DFT results

[PBE] W₃N₈ [Cmmm, no. 65], (100)-plane biaxial strain: +1%: longest distance from W to its first shell of neighbours = 2.270 Å, strain normal to the (100) plane = -0.639 %
[LDA] tungsten diphosphide [Cmc2₁, no. 36], -2.4% uniaxial deformation along [100]: longest distance from W to its first shell of neighbours = 2.465 Å, mean transverse strain = 0.584 %
[r²SCAN+D3(BJ)] Ta₂WMoS₈ [Cm, no. 8], (001)-plane biaxial strain: +0.8%: longest distance from W to its first shell of neighbours = 2.425 Å, strain normal to the (001) plane = -0.348 %
[PBE+D3(BJ)] W2Mo2S3Se5 [Pm], +1.2% biaxial strain in the (001) plane: longest distance from W to its first shell of neighbours = 2.545 Å, strain normal to the (001) plane = -0.455 %
[PBE] WVC₂ [Pmm2, no. 25], (100)-plane biaxial strain: -0.75%: longest distance from W to its first shell of neighbours = 2.177 Å, strain normal to the (100) plane = 0.305 %
[PBEsol] WMoSi₄ [C2/m, no. 12], +2% uniaxial deformation along [100]: longest distance from W to its first shell of neighbours = 2.666 Å, mean transverse strain = -0.328 %
[r2SCAN] WMoPt₂ [Pm, no. 6], +4.5% uniaxial deformation along [001]: longest distance from W to its first shell of neighbours = 3.033 Å, mean transverse strain = -1.433 %
[r2SCAN] Nb₂W₂As₃P₅ [Cm, no. 8], +2% uniaxial deformation along [010]: longest distance from W to its first shell of neighbours = 2.943 Å, mean transverse strain = -0.439 %